Simulation summary

With r2SCAN+rVV10, we obtain for the 119Sn Mössbauer spectrum of Sn5Sb4Se (space group I4/mmm) a mean IS (vs. CaSnO3 or SnO2) of 2.70 mm/s.

With r²SCAN, we obtain for the 119Sn Mössbauer spectrum of orthorhombic Nd3Ni2Sn7 (space group Cmmm) a mean IS (vs. CaSnO3 or SnO2) of 2.05 mm/s.

Calculations on the 119Sn Mössbauer spectrum of monoclinic La3Pt2Sn4 (space group C2/m) with r²SCAN yield a mean IS (vs. CaSnO3 or SnO2) of 1.84 mm/s.

With r²SCAN, we obtain for the 119Sn Mössbauer spectrum of orthorhombic Sr2CoCuSn4 (space group Amm2) a mean IS (vs. CaSnO3 or SnO2) of 1.94 mm/s.

Calculations on the 119Sn Mössbauer spectrum of orthorhombic Ti12AlSn3 (space group Pmmm) with r²SCAN yield a mean IS (vs. CaSnO3 or SnO2) of 1.49 mm/s.

Calculations on the 119Sn Mössbauer spectrum of monoclinic Sn3AsSe2 (space group C2/c) with r2SCAN+rVV10 yield a mean IS (vs. CaSnO3 or SnO2) of 3.23 mm/s.

With r²SCAN, we obtain for the 119Sn Mössbauer spectrum of orthorhombic RhAuSn4 (space group Pbam) a mean IS (vs. CaSnO3 or SnO2) of 2.23 mm/s.

Calculations on the 119Sn Mössbauer spectrum of rhombohedral MnPd2Sn4 (space group R-3m) with r²SCAN yield a mean IS (vs. CaSnO3 or SnO2) of 2.06 mm/s.

With r²SCAN, we obtain for the 119Sn Mössbauer spectrum of Sc2IrPd3Sn4 (space group P-4m2) a mean IS (vs. CaSnO3 or SnO2) of 1.65 mm/s.

Calculations on the 119Sn Mössbauer spectrum of cubic CaSn7 (space group Fm-3m) with r²SCAN yield a mean IS (vs. CaSnO3 or SnO2) of 2.81 mm/s.

With r²SCAN, we obtain for the 119Sn Mössbauer spectrum of rhombohedral In3SnO6 (space group R-3) a mean IS (vs. CaSnO3 or SnO2) of 0.56 mm/s.

Calculations on the 119Sn Mössbauer spectrum of monoclinic PtCu2Sn8 (space group C2/m) with r²SCAN yield a mean IS (vs. CaSnO3 or SnO2) of 2.24 mm/s.

Calculations on the 119Sn Mössbauer spectrum of monoclinic SrZnSn2 (space group P21/m) with r²SCAN yield a mean IS (vs. CaSnO3 or SnO2) of 2.13 mm/s.

With r²SCAN, we obtain for the 119Sn Mössbauer spectrum of monoclinic La3Zn4Sn4 (space group C2/m) a mean IS (vs. CaSnO3 or SnO2) of 1.80 mm/s.

With r²SCAN, we obtain for the 119Sn Mössbauer spectrum of Sr4AlSn3 (space group Pmm2) a mean IS (vs. CaSnO3 or SnO2) of 1.94 mm/s.

With r²SCAN, we obtain for the 119Sn Mössbauer spectrum of tetragonal LaRhCuSn2 (space group P4/nmm) a mean IS (vs. CaSnO3 or SnO2) of 1.70 mm/s.